Calculated properties

Ta5Ru6Pt (space group Immm, No. 71); MACE-MPA-0 (machine-learned potential); Hill-averaged shear modulus GH: 108.5 GPa; VRH Young's modulus: 287.3 GPa; Poisson's ratio νH in the Hill approximation: 0.323; polycrystalline P-wave velocity: 5.275 km s⁻¹; aggregate shear-wave velocity VS: 2.696 km s⁻¹; elastic Debye temperature θD: 358.3 K
NiV2Se6 (space group C2/m, No. 12), S_Se (site 2 of 3), 1 out of 18; BEEF-vdW; density of electronic states g(E) within roughly 0.4 eV on either side of the Fermi level: 0.352 states/eV per atom